With r2SCAN meta-GGA, we obtain for ordered Mg1.5Zn1.5Ga2N4 (C2, no. 5) a V/N of 11.7 A^3/atom.
Calculations on ordered Ta0.5Nb0.5WAs4 (Cm, no. 8) with PET-MAD-S 1.6 (machine-learned potential) (remark: without LO-TO splitting) yield an ω_max(Γ) of 272 cm^-1.
Calculations on SnMnSe3 (R3, no. 146) with DFT (PBEsol) yield a density of states N(E) averaged over approximately EF ± 0.2 eV of 0.418 states/eV per atom, an electron spin polarization in an energy window around EF of 12.95 % and a largest local spin magnetic moment μ_spin of 3.890 μB.
Calculations on Sn3Si2GeO12 (P2, no. 3) (at p = 2.5 GPa) with DFT (PBE) yield a V/N of 13.9 A^3/atom.
Calculations on Ga13Nb5 (Cmmm, no. 65) (-1% [001] uniaxial strain) with DFT (PBE) yield a calculated Eg of 0.00 eV.
Calculations on ordered In0.5Ga0.5P0.75As0.25 (R3m, no. 160) with r2SCAN meta-GGA yield a calculated Eg of 0.65 eV.
With DFT (PBEsol), we obtain for a 2D sheet of ordered Ta0.5Nb0.5TeSe a density of states N(E) averaged over approximately EF ± 0.2 eV of 0.915 states/eV per atom.
Calculations on NbSiC2 (P-4m2, no. 115) (Pm ordered phase, 67% dissimilar pairs) with PET-OMat-S (machine-learned potential) yield an energy difference ΔE with respect to the R3m ordered configuration of 74.41 meV/atom.